Simulation summary

compound & symmetry & system & theory & remark & ¹⁷O isotropic hyperfine coupling constant [MHz] & axial component of the ¹⁷O hyperfine tensor, (A∥ − A_iso)/2 [MHz] & ¹⁷O NQCC [MHz] & integrated spin magnetization in the atom's Voronoi volume [electrons] \\
\hline
alpha-quartz silicon dioxide & #154 & sodium in an interstitial position (Naᵢ), charge 0, spin 1/2, about C1 symmetry, nucleus: O with 2 Si at 1.59 to 1.69 Å, 1.69 Å from the atom with the most spin & DD-PBE0 on HSE06 geometries & this charge is never the stable one & -135 & -16.7 & -4.37 & 0.117 \\
monoclinic hafnium dioxide & #14 & nitrogen dopant on an oxygen site adjacent to a carbon dopant on an oxygen site (N_O–C_O), charge 0, spin 1/2, on the O site with 4 Hf at a mean 2.20 Å and the O site with 3 Hf at a mean 2.08 Å, about C1 symmetry, nucleus: O with 3 Hf at 2.02 to 2.14 Å, 3.1 Å from the atom with the most spin & DD-PBE0 on HSE06 geometries & this charge is never the stable one & -4.04 & -1.79 & -0.82 & 0.016 \\